First-principles data

* B2H6 adsorbate on a hydroxylated In2O3(111) surface (bixbyite structure) with a bridging OH coverage of 3.4 per nm², associative (non-dissociative) adsorption at 0.56 nm⁻²: rev-vdW-DF2//r2SCAN+rVV10 (remark: not checked against measurements; at best metastable, as a reacted form is lower in r2SCAN+rVV10) adsorption energy (negative if bound) -0.38 eV
* monoclinic ZrO2, As at the O position (As_O), O sublattice position coordinated by 3 Zr atoms, mean separation 2.09 Å, total spin magnetization 0 μB (charge state +3), 1 μB (charge state +2), metastable state of the +3 defect: DD-r2SCAN (remark: it has rearranged away from the named sites; one charge is never the lowest (negative U); the host also self-traps holes; such values missed their lab check) emission linewidth at 0 K for hole capture by the +2 charge state 0.41 eV
* cubic ZnS, Ag–Na complex (Ag_Zn–Na_Zn), global-minimum configuration found for each charge state: r²SCAN (remark: the pair may not be bound; not checked against measurements) double acceptor level (−1/−2) above Ev 0.98 eV, dε(-1/-2)/dP, referenced to the VBM 7 meV/GPa, pressure derivative of the (-1/-2) level depth below the conduction-band minimum 52 meV/GPa
* Co(0001) with an adatom, reaction Co* + Hhfac(g) → Co(hfac)* + 0.5 H2(g) at the added Co atom (originally bonded to 3 Co), 1.31 nm² cell: r2SCAN+rVV10 (remark: not checked against measurements; a state may be metastable) reaction energy of the ligand's uptake -2.34 eV
* clean GaSb(110) surface, reaction AsH2C(CH3)3(g) → AsH2* + C(CH3)3* (dissociative adsorption; AsH2 goes to the Ga atom and C(CH3)3 to the Sb atom) at two bonded surface atoms (bare Ga and bare Sb), 1.58 nm² simulation cell: RPBE//r2SCAN+rVV10 (remark: not checked against measurements) ΔE_ads before reaction (negative if bound) -0.05 eV, ΔE_rxn from the separated reactants to the product 0.25 eV
* reactant complex of the gas-phase silylation WH2Cp2 + Si2Cl6 → WH(SiCl3)Cp2 + SiHCl3, singlet state: PBE0-D3(BJ)//ωB97X-D3(BJ) (remark: not checked against measurements) enthalpy relative to the separated reactants at 298 K -22.0 kJ mol⁻¹
* non-crystalline In-Zn oxide of metal composition In:Zn = 1:2, O atom (bonded to 4 Zn; 3.44 Å from the defect) at an O vacancy (charge +2; the missing O was bonded to 1 In and 3 Zn; nearest metals Zn at 2.1 Å, Zn at 2.3 Å, In at 2.6 Å, Zn at 2.9 Å and Zn at 2.9 Å): r²SCAN (remark: not checked against measurements; a learned potential made the glass; without the cell's charged background, about 0.2 eV higher per unit of positive charge; with the core hole its sign may differ) initial-state O 1s binding energy relative to the average for oxygen in the defect-free film 0.15 eV, initial-state oxygen 1s core-electron binding energy minus that of the same atom without the defect 0.06 eV
* a-InGaZnO (In:Ga:Zn = 1:3:2), O atom (bonded to 1 Ga and 2 Zn; 3.84 Å from the defect) at interstitial H (charge +1; as a hydroxyl; nearest metals Zn at 2.4 Å, In at 2.5 Å, Zn at 2.6 Å, Ga at 2.8 Å and Zn at 3.5 Å): r²SCAN (remark: not checked against measurements; a learned potential made the glass; without the cell's charged background, about 0.2 eV higher per unit of positive charge; with the core hole its sign may differ) initial-state O 1s binding energy relative to the average for oxygen in the defect-free film -0.24 eV, initial-state oxygen 1s core-electron binding energy minus that of the same atom without the defect 0.04 eV
* hexagonal La2O3 (P-3m1), Bi on La's site, charge +1, spin 1/2, about C3v symmetry, nucleus: O with 1 Bi at 2.14 Å and 3 La at 2.48 to 2.61 Å, with the most spin, mean of 3 alike: r2SCAN on HSE06 geometries (remark: this charge is never the stable one) quadrupolar coupling constant χ of oxygen-17 -5.52 MHz, spin-up minus spin-down electron count in the atom's Voronoi cell 0.166 electrons
* vacant O site near the interface between SiO2 and relaxed Si0.5Ge0.5(001), at a depth of 3.1 Å in amorphous SiO2 from interface 1, 2-fold coordinated by Si: HISS (remark: one site in one model; shallow levels aren't counted) thermodynamically stable charge state for all Fermi levels in the Si0.5Ge0.5 gap 0.00 e
* F-terminated amorphous HfO2 (6.7 F nm⁻²), Cl atom (bonded to Hf, and to Hf of the surface) of intact adsorbed HfCl4, coverage = 0.84/nm2: r2SCAN+rVV10 (remark: one small patch, and a learned potential made the glass; the surface is metastable, as it has a lower form; a bond of the surface opens) bond distance R(Cl–Hf) 2.55 Å, interatomic distance of the Cl-Hf bond (adsorbate to substrate) 2.67 Å, z coordinate relative to the highest non-hydrogen atom of the slab without adsorbate -0.7 Å
* bare Ni(111), ordered monolayer of the thiol C12H23F3S (R-SH → RS* + ½ H2, R = 12,12,12-trifluorododecyl), 4.81 molecules per nm², 1 per cell: rev-vdW-DF2 (remark: this kind of calculation missed its lab check; such changes were mostly too negative) work-function modification Δϕ due to the coating -0.20 eV
* bare Ta(110), C atom (in C10H8Mg; bonded to H and 2 C, and to 3 Ta of the surface) of reacted MgCp2 (split into C10H8Mg (on Ta) and 2 × H (on Ta)), coverage 0.81 per nm²: r2SCAN ΔSCF on r2SCAN+rVV10 geometries (remark: its lab check passed, but had no case like this; other products may be lower) C 1s core-level binding energy (CLBE, Fermi-level reference, aligned to one measured peak) 284.61 eV
* Mo diffusion along the Σ5 (310)[001] symmetric tilt grain boundary in fcc Rh: r²SCAN (remark: this method missed its lab check) Arrhenius activation energy for diffusion along [001], including any point-defect formation term 1.60 eV, Arrhenius activation energy for diffusion along [1-30], including any point-defect formation term 1.82 eV, activation energy in the easiest direction minus the bulk value -2.33 eV, activation enthalpy of s·δ·Dgb relative to volume diffusion, lowest-energy direction -2.53 eV
* bare α-Al2O3(1-102), ordered monolayer of the alcohol C18H38O (R-OH → RO* + H*, R = octadecyl, H* on a surface anion), 2.74 molecules per nm², 2 per cell: BEEF-vdW on rev-vdW-DF2 geometries (remark: not checked against measurements) SAM formation energy per molecule vs the unfunctionalized surface and gas-phase precursor (negative if exothermic) -2.60 eV
* AlN, C–Mg complex (C_N–Mg_Al), charge +1, spin 1/2, about C1 symmetry, nucleus: Al with 4 N at 1.87 to 1.99 Å, 3.0 Å from the atom with the most spin: r2SCAN on HSE06 geometries (remark: this charge is never the stable one; the isotropic part lacks core polarization) ²⁷Al Fermi contact coupling A_iso 26.6 MHz, axial part b of the aluminum-27 hyperfine interaction (A∥ = A_iso + 2b) 2.63 MHz